Calculated properties

acid dissociation [MoO2(O2)(H2O)2] ⇌ [MoO2(O2)(OH)]⁻ + H2O + H⁺ in aqueous solution, ligand, in any protonation state: peroxide by PBE0-D3(BJ)/SMD//B3LYP-D4 with 12 explicit outer waters (remark: the same calculation in ωB97M-V/SMD missed its lab check; the method's mean absolute error on like measurements is 2.2 log units) => pKa value at 25 °C 0.1
acid dissociation [Si(C3H2O4)(C3H3O4)(OH)(H2O)2] ⇌ [Si(C3H2O4)2(OH)(H2O)]⁻ + H2O + H⁺ in aqueous solution, ligand, in any protonation state: malonate by ωB97M-V/SMD//B3LYP-D4 with no outer waters and a literature proton hydration energy (remark: this method missed its lab check; the method's mean absolute error on like measurements is 4.1 log units) => pKa value at 25 °C -8.4, standard reaction Gibbs energy at 25 °C -48.1 kJ/mol